DFT results

Cu₂ZnSiSe₂S₂ [C2] (temperature: 600 K) was studied in DFT (r2SCAN), where its phonon frequency at which cumulative κ_lat reaches 50% of the total equals 32 cm-1 and its phonon frequency at which cumulative κ_lat reaches 90% of the total equals 62 cm-1.

Within DFT (r2SCAN), cubic PdSe₂ is found to have a formation energy from the elements of -0.28 eV atom⁻¹.

Within r2SCAN and HSE06, CsVP₂S₇ [C2] is found to have a static relative permittivity of 9.5.

Within HSE06 with spin–orbit coupling, CuInSiTe₄ [I-4] is found to have a conductivity-to-relaxation-time ratio (undoped, a direction, 900 K) of 0.00068 ×10¹⁸ per Ω m s and a σ_c/τ (undoped, 900 K) of 0.00047 ×10¹⁸ per Ω m s.